Simulation summary

amorphous-phase In2O3, O atom (bonded to 3 In at 2.06 to 2.14 Å) (the lower in coupling of 2 such), defect-free, quenched sample 6 by HSE06 on r²SCAN geometries (remark: such values missed their lab check; a learned potential made the glass) → ¹⁷O quadrupolar coupling constant C_Q 4.24 MHz
amorphous In-Zn mixed oxide with a molar In-to-Zn ratio of 1:2, O atom (bonded to 4 Zn at 1.94 to 1.99 Å), defect-free, quenched sample 5 by HSE06 on r²SCAN geometries (remark: such values missed their lab check; a learned potential made the glass) → ¹⁷O quadrupolar coupling constant C_Q 1.75 MHz
amorphous indium gallium zinc oxide with an atomic ratio of In:Ga:Zn = 3:2:1, O atom (bonded to 2 In, 1 Ga and 1 Zn at 1.86 to 2.27 Å), defect-free, quenched sample 8 by r²SCAN (remark: such values missed their lab check; a learned potential made the glass; the sign means little, as η is near 1) → ¹⁷O quadrupolar coupling constant C_Q 2.11 MHz, electric field gradient asymmetry parameter 0.92
amorphous InGaZnO4 of low density (4.75 g/cm³), O atom (bonded to 1 Ga and 2 Zn; 3.59 Å from the defect) at an O vacancy (charge 0; the missing O was bonded to 2 In and 1 Ga; nearest metals In at 1.5 Å, Ga at 1.7 Å, Zn at 2.5 Å, In at 2.7 Å and Ga at 3.0 Å) by r²SCAN (remark: such values missed their lab check; a learned potential made the glass; includes a lasting rearrangement of the glass; the sign means little, as η is near 1) → ¹⁷O quadrupolar coupling constant C_Q 4.76 MHz, electric field gradient asymmetry parameter 0.90
amorphous In-Zn mixed oxide with a molar In-to-Zn ratio of 1:1, O atom (bonded to 4 Zn; 2.66 Å from the defect) at an O vacancy holding one H (charge -1; as H on metal; the missing O was bonded to 1 In and 2 Zn; nearest metals Zn at 1.7 Å, In at 1.9 Å, Zn at 2.0 Å, Zn at 3.1 Å and Zn at 3.4 Å) by HSE06 on r²SCAN geometries (remark: such values missed their lab check; a learned potential made the glass; it may ionize in a larger cell; metals trap two of the electrons, and in HSE06 such forms are almost never as stable as charge +1) → ¹⁷O quadrupolar coupling constant C_Q 2.52 MHz
amorphous In-Ga mixed oxide with a molar In-to-Ga ratio of 1:1, O atom (bonded to 1 In and 2 Ga; 3.80 Å from the defect) at an O vacancy holding one H (charge +1; as H on metal; the missing O was bonded to 1 In and 2 Ga; nearest metals Ga at 1.6 Å, In at 2.1 Å, Ga at 2.1 Å, In at 3.5 Å and Ga at 3.7 Å) by r²SCAN (remark: such values missed their lab check; a learned potential made the glass) → ¹⁷O quadrupolar coupling constant C_Q 4.37 MHz, electric field gradient asymmetry parameter 0.89
amorphous indium gallium zinc oxide with an atomic ratio of In:Ga:Zn = 3:1:2, O atom (neighbours Ga at 1.93 Å (which has 5 O), In at 2.18 Å (6 O), In at 2.20 Å (6 O), In at 2.23 Å (5 O); 3.97 Å from the defect) at an O vacancy with one H 2.0 Å away (charge -1; as H on metal; the missing O was bonded to 3 In; the metals nearest to the vacant site are In at 1.7 Å, In at 1.7 Å, In at 2.2 Å, Ga at 3.6 Å and Ga at 3.6 Å) by r²SCAN (remark: such values missed their lab check; a learned potential made the glass; metals trap two of the electrons, and in HSE06 such forms are almost never as stable as charge +1) → ¹⁷O quadrupolar coupling constant C_Q -3.10 MHz, electric field gradient asymmetry parameter 0.54
amorphous In-Ga mixed oxide with a molar In-to-Ga ratio of 2:1, O atom (bonded to 1 In and 2 Ga; 3.01 Å from the defect) at interstitial H (charge +1; as a hydroxyl; nearest metals Ga at 2.4 Å, In at 2.6 Å, Ga at 2.9 Å, In at 2.9 Å and In at 3.1 Å) by LAK on r²SCAN geometries (remark: such values missed their lab check; a learned potential made the glass) → ¹⁷O quadrupolar coupling constant C_Q 2.30 MHz
amorphous Ga-Zn mixed oxide with a molar Ga-to-Zn ratio of 1:2, O atom (bonded to 4 Zn; 3.72 Å from the defect) at interstitial H (charge -1; as a hydroxyl; nearest metals Zn at 2.4 Å, Zn at 2.4 Å, Ga at 2.5 Å, Zn at 2.9 Å and Zn at 3.1 Å) by HSE06 on r²SCAN geometries (remark: such values missed their lab check; a learned potential made the glass; metals trap two of the electrons, and in HSE06 such forms are almost never as stable as charge +1; includes a lasting rearrangement of the glass; the sign means little, as η is near 1) → ¹⁷O quadrupolar coupling constant C_Q -1.24 MHz
amorphous In-Zn mixed oxide with a molar In-to-Zn ratio of 2:1, O atom (bonded to 3 In and 1 Zn; 3.74 Å from the defect) at an O vacancy (charge 0; the missing O was bonded to 4 In; nearest metals In at 1.7 Å, In at 2.4 Å, In at 2.5 Å, In at 2.8 Å and Zn at 3.7 Å) by r²SCAN (remark: such values missed their lab check; a learned potential made the glass; includes a lasting rearrangement of the glass) → ¹⁷O quadrupolar coupling constant C_Q -2.01 MHz, electric field gradient asymmetry parameter 0.78
amorphous In-Ga-Zn oxide (In:Ga:Zn = 5:1:3), O atom (bonded to 2 In, 1 Ga and 1 Zn at 1.97 to 2.33 Å), defect-free, quenched sample 5 by HSE06 on r²SCAN geometries (remark: such values missed their lab check; a learned potential made the glass) → ¹⁷O quadrupolar coupling constant C_Q 2.40 MHz
amorphous Ga-Zn mixed oxide with a molar Ga-to-Zn ratio of 5:1, O atom (bonded to 3 Ga; 2.08 Å from the defect) at an O vacancy (charge 0; the missing O was bonded to 3 Ga; nearest metals Ga at 1.5 Å, Ga at 1.5 Å, Ga at 2.0 Å, Ga at 3.2 Å and Zn at 3.3 Å) by HSE06 on r²SCAN geometries (remark: such values missed their lab check; a learned potential made the glass) → ¹⁷O quadrupolar coupling constant C_Q 2.58 MHz
amorphous In-Ga oxide (In:Ga = 3:1), O atom (bonded to 3 In and 1 Ga; 2.59 Å from the defect) at interstitial H (charge -1; as H on metal; nearest metals In at 1.8 Å, In at 2.3 Å, Ga at 2.4 Å, Ga at 2.6 Å and Ga at 2.9 Å) by HSE06 on r²SCAN geometries (remark: such values missed their lab check; a learned potential made the glass; it may ionize in a larger cell; usually not the lowest form at this charge) → ¹⁷O quadrupolar coupling constant C_Q -2.20 MHz
amorphous In-Ga-Zn oxide (In:Ga:Zn = 3:1:1), O atom (bonded to 2 In and 2 Zn at 1.94 to 2.32 Å), defect-free, quenched sample 5 by HSE06 on r²SCAN geometries (remark: such values missed their lab check; a learned potential made the glass) → ¹⁷O quadrupolar coupling constant C_Q -1.75 MHz
amorphous indium gallium zinc oxide with an atomic ratio of In:Ga:Zn = 1:3:2, O atom (bonded to 2 Ga and 1 Zn; 2.94 Å from the defect) at an O vacancy (charge +2; the missing O was bonded to 1 In and 2 Ga; nearest metals Ga at 2.4 Å, In at 2.5 Å, Ga at 2.5 Å, Zn at 2.9 Å and Zn at 3.3 Å) by r²SCAN (remark: such values missed their lab check; a learned potential made the glass) → ¹⁷O quadrupolar coupling constant C_Q 6.54 MHz, electric field gradient asymmetry parameter 0.60
amorphous Ga-Zn mixed oxide with a molar Ga-to-Zn ratio of 1:5, O atom (bonded to 1 Ga and 2 Zn; 3.81 Å from the defect) at interstitial H (charge -1; as H on metal; nearest metals Zn at 1.6 Å, Zn at 1.8 Å, Zn at 3.1 Å, Zn at 3.2 Å and Ga at 3.3 Å) by r²SCAN (remark: such values missed their lab check; a learned potential made the glass; usually not the lowest form at this charge) → ¹⁷O quadrupolar coupling constant C_Q 4.86 MHz, electric field gradient asymmetry parameter 0.59
amorphous In-Ga-Zn oxide (In:Ga:Zn = 1:2:1), O atom (bonded to 2 Ga and 2 Zn; 3.15 Å from the defect) at an O vacancy holding one H (charge -1; as H on metal; the missing O was bonded to 1 In, 1 Ga and 1 Zn; nearest metals Ga at 1.6 Å, Zn at 1.7 Å, In at 2.5 Å, Zn at 3.2 Å and Ga at 3.2 Å) by HSE06 on r²SCAN geometries (remark: such values missed their lab check; a learned potential made the glass; metals trap two of the electrons, and in HSE06 such forms are almost never as stable as charge +1) → ¹⁷O quadrupolar coupling constant C_Q 3.02 MHz
amorphous indium gallium zinc oxide with an atomic ratio of In:Ga:Zn = 1:4:1, O atom (bonded to 3 Ga; 3.58 Å from the defect) at interstitial H (charge +1; as a hydroxyl; nearest metals Ga at 2.4 Å, Ga at 2.4 Å, Ga at 2.7 Å, In at 3.1 Å and Ga at 3.1 Å) by LAK on r²SCAN geometries (remark: such values missed their lab check; a learned potential made the glass) → ¹⁷O quadrupolar coupling constant C_Q 5.73 MHz
amorphous Ga-Zn mixed oxide with a molar Ga-to-Zn ratio of 1:1, O atom (bonded to 2 Ga and 2 Zn; to 1 Ga and 2 Zn without the defect; 3.30 Å from the defect) at interstitial H (charge -1; as a hydroxyl; nearest metals Zn at 2.2 Å, Zn at 2.3 Å, Ga at 2.4 Å, Ga at 2.5 Å and Zn at 2.6 Å) by LAK on r²SCAN geometries (remark: such values missed their lab check; a learned potential made the glass; metals trap two of the electrons; includes a lasting rearrangement of the glass) → ¹⁷O quadrupolar coupling constant C_Q -1.75 MHz
amorphous In-Ga-Zn oxide (In:Ga:Zn = 2:1:2), O atom (bonded to 1 In and 3 Zn at 1.91 to 2.32 Å), defect-free, quenched sample 7 by HSE06 on r²SCAN geometries (remark: such values missed their lab check; a learned potential made the glass) → ¹⁷O quadrupolar coupling constant C_Q 1.02 MHz
amorphous indium gallium zinc oxide with an atomic ratio of In:Ga:Zn = 4:1:1, O atom (bonded to 1 In and 3 Zn; 3.92 Å from the defect) at interstitial H (charge +1; as a hydroxyl; nearest metals In at 2.7 Å, Zn at 2.7 Å, Zn at 2.8 Å, In at 2.8 Å and In at 2.9 Å) by HSE06 on r²SCAN geometries (remark: such values missed their lab check; a learned potential made the glass) → ¹⁷O quadrupolar coupling constant C_Q 3.67 MHz
amorphous In-Ga mixed oxide with a molar In-to-Ga ratio of 1:5, O atom (bonded to 3 Ga at 1.85 to 1.93 Å) (the lower in coupling of 2 such), defect-free, quenched sample 8 by HSE06 on r²SCAN geometries (remark: such values missed their lab check; a learned potential made the glass) → ¹⁷O quadrupolar coupling constant C_Q 5.42 MHz
amorphous In-Zn oxide (In:Zn = 1:3), O atom (bonded to 4 Zn; 3.27 Å from the defect) at an O vacancy (charge +2; the missing O was bonded to 2 In and 2 Zn; nearest metals Zn at 2.1 Å, Zn at 2.5 Å, In at 2.5 Å, Zn at 2.9 Å and In at 2.9 Å) by HSE06 on r²SCAN geometries (remark: such values missed their lab check; a learned potential made the glass; includes a lasting rearrangement of the glass) → ¹⁷O quadrupolar coupling constant C_Q 2.66 MHz
amorphous In-Zn mixed oxide with a molar In-to-Zn ratio of 5:1, O atom (bonded to 2 In and 1 Zn at 1.93 to 2.11 Å), defect-free, quenched sample 3 by r²SCAN (remark: such values missed their lab check; a learned potential made the glass) → ¹⁷O quadrupolar coupling constant C_Q 3.65 MHz, electric field gradient asymmetry parameter 0.38